Calculated properties

compound, symmetry, case, functional, total-energy difference E − E(ordered R3) [meV per atom]
GaAl3O6, No. 155, "ordered, space group R32, 46% unlike pairs", GGA-PBE, 1.870